{"formula": "non-crystalline HfO2 carrying 6.7 OH per nm² of surface", "case": "surface O atom (bonded to H and Hf, and to Ga of the adsorbate; donating an H bond to O; 1.3 Å below the adsorbate-free surface's top heavy atom) beside intact adsorbed GaEt3, surface coverage 0.84 nm⁻²", "xc": "r²SCAN+rVV10", "remark": "one small patch, and a learned potential made the glass", "oxygen–hydrogen bond length [Å]": 0.98, "oxygen–hafnium bond length [Å]": 2.06, "bond length between surface O and adsorbate Ga [Å]": 2.07, "H···A contact length of the donated hydrogen bond (A = O) [Å]": 1.89}
{"formula": "magnesium oxide (MgO)", "sg": "Fm-3m", "case": "PKA on the Mg sublattice, [-1 -0.15 0.14] recoil in a 184-atom cell at 0 K, 6-fold O coordination, launched 12° from the vector to a bonded neighbour, initial line of flight passing 0.4 Å from the O atom 2.0 Å ahead", "xc": "r²SCAN molecular dynamics", "peak kinetic energy of any non-PKA atom (11.9 eV recoil) [eV]": 5.0, "peak kinetic energy of any non-PKA atom (17.2 eV recoil) [eV]": 8.0, "peak kinetic energy of any non-PKA atom (24.8 eV recoil) [eV]": 12.4, "peak kinetic energy of any non-PKA atom (35.7 eV recoil) [eV]": 18.7, "peak kinetic energy of any non-PKA atom (42.8 eV recoil) [eV]": 23.0, "peak kinetic energy of any non-PKA atom (51.4 eV recoil) [eV]": 27.7}
{"formula": "hydrogen-covered silicon (001) 2×1 surface", "case": "reaction SiH3(g) + H* → SiH4(g) (abstraction by a radical) at a surface Si atom, 2.36 nm² supercell", "xc": "transition-state theory on rev-vdW-DF2//r²SCAN+rVV10", "remark": "r2SCAN+rVV10 missed its lab check on barriers; a barrierless path may exist", "log10(rate/s⁻¹) per free site from the gas at 1 Torr, 400 °C": 4.7, "log10(rate/s⁻¹) per free site from the gas at 1 Torr, 600 °C": 4.5, "log10(rate/s⁻¹) per free site from the gas at 1 Torr, 800 °C": 4.5, "log10(rate/s⁻¹) per free site from the gas at 1 Torr, 1000 °C": 4.4}
{"formula": "Al-doped tetragonal (P42/nmc) HfO2 with Al on 6.25% of cation sites and compensating vacancies on 1.56% of O sites", "case": "Hf30Al2O63 SQS supercell, one configuration, matched to the polar phase's (001) plane at -2% biaxial strain, own lowest-energy orientation", "xc": "r²SCAN+rVV10", "remark": "not checked against measurements; the tetragonal cell is distorted, and is tetragonal only on average", "shortest edge length of the pseudo-cubic unit cell [Å]": 4.898, "intermediate pseudocubic lattice constant [Å]": 5.118, "long-axis lattice parameter of the pseudocubic cell [Å]": 5.195}
{"formula": "bixbyite In2O3", "sg": "Ia-3", "case": "La on In's site, C2-symmetric In site, neutral, 1e20 defects/cm³", "xc": "HSE06 (partly with r²SCAN force constants) + T-matrix and Boltzmann transport", "remark": "the same calculation in r2SCAN missed its lab check", "average defect scattering rate of 0.5 THz phonons from the force-constant difference alone [ns⁻¹]": 0.017, "average defect scattering rate of 1 THz phonons from the force-constant difference alone [ns⁻¹]": 0.27, "average defect scattering rate of 1.5 THz phonons from the force-constant difference alone [ns⁻¹]": 1.8, "average defect scattering rate of 2 THz phonons from the force-constant difference alone [ns⁻¹]": 11, "average defect scattering rate of 3 THz phonons from the force-constant difference alone [ns⁻¹]": 39, "average defect scattering rate of 4 THz phonons from the force-constant difference alone [ns⁻¹]": 27}
{"formula": "gaseous TaH2", "xc": "r²SCAN-D4//PBE0-D3(BJ)", "energy of the broken-symmetry doublet relative to the quartet [kJ mol⁻¹]": 18.1}
{"formula": "wurtzite GaN alloyed with Zn and Nb at 16.7% and 8.33% of the cation sites, respectively", "case": "zero pressure, one Ga36Zn8Nb4N48 SQS", "xc": "HSE06", "remark": "not checked against measurements", "thickness coupling coefficient kt² [%]": 2.0}
{"formula": "gas-phase dissociation B(vinyl)Cl2 → B(vinyl)Cl + Cl", "xc": "CCSD(T)//ωB97X-D3(BJ)", "remark": "not checked against measurements", "BDE at 0 K [eV]": 5.18}